Calculated properties

r²SCAN+rVV10 run on NpH2F4 (space group P2/m), recoil-free γ-ray resonance absorption by neptunium-237 finished: δ(Np) relative to NpAl2 = -4 mm/s
r²SCAN+rVV10 run on Rb3LiNp3Se8 (space group R-3m), recoil-free γ-ray resonance absorption by neptunium-237 finished: δ(Np) relative to NpAl2 = 0.00 mm/s
r2SCAN run on Ca2NpS4 (space group Pbam), recoil-free γ-ray resonance absorption by neptunium-237 finished: δ(Np) relative to NpAl2 = -4 mm/s
r²SCAN+rVV10 run on Rb3Ba2NpS6 (space group C2/m), 237Np Mössbauer spectrum finished: δ(Np) relative to NpAl2 = -19 mm/s
r²SCAN+rVV10 run on Rb2CdNp2Se6 (space group C2/m), 237Np Mössbauer spectrum finished: δ(Np) relative to NpAl2 = -2 mm/s
r2SCAN run on Na3U2NpN6 (space group C2/m), 237Np Mössbauer spectrum finished: δ(Np) relative to NpAl2 = -19 mm/s
r²SCAN+rVV10 run on NpHBr2 (space group P63/mmc), recoil-free γ-ray resonance absorption by neptunium-237 finished: δ(Np) relative to NpAl2 = 28 mm/s
r²SCAN+rVV10 run on Na4YNp3Se8 (space group R-3m), 237Np Mössbauer spectrum finished: δ(Np) relative to NpAl2 = 23 mm/s
r2SCAN run on SrZnNpO5 (space group C2/c), 237Np Mössbauer spectrum finished: δ(Np) relative to NpAl2 = -62 mm/s
r²SCAN+rVV10 run on Rb3Y3NpSe8 (space group R-3m), recoil-free γ-ray resonance absorption by neptunium-237 finished: δ(Np) relative to NpAl2 = -1 mm/s
r2SCAN run on KNp(SO4)2 (space group P-1), recoil-free γ-ray resonance absorption by neptunium-237 finished: δ(Np) relative to NpAl2 = 38 mm/s
r2SCAN run on MgNpO4 (space group Cmmm), recoil-free γ-ray resonance absorption by neptunium-237 finished: δ(Np) relative to NpAl2 = -57 mm/s